Computed values

| compound | space group | theory | mean electron mass [electron masses] |
|---|---|---|---|
| Ca₂HfGeO₆ | No. 123 | DFT (PBE) | 0.33 |